crystal	space group	system	method	remark	result
dimanganese phosphide (Mn2P)	I4/mcm	under +1.2% shear between [001] and [110]	GGA-PBEsol	without LO-TO splitting	highest-frequency Γ mode without LO–TO splitting 513 cm-1
Al1 C1 N1 Si1	P3m1	(11-20) biaxial strain, ε = -1.5%	HSE	-	theoretical band-gap energy 4.44 eV
ScPd2Cu	P4/mmm	-	DFT-LDA	-	theoretical band-gap energy 0.00 eV
Cu2NiSnO4	P2/m	-	TM	-	total magnetic moment per atom 0.25 Bohr magnetons per atom
HgSb2	I4122	-	HSE	-	theoretical band-gap energy 0.00 eV
LiNbO3-type magnesium metasilicate	-	-	N12	-	electron band mass 0.49 m_e
Al3 As2 In3 Sb4	P3m1	-	r²SCANh+SOC	-	volume 29.8 Å^3/atom
Li1 Sb1 Sr1	P4/nmm	-	DD-r²SCANH	-	theoretical lowest direct bandgap 1.448 eV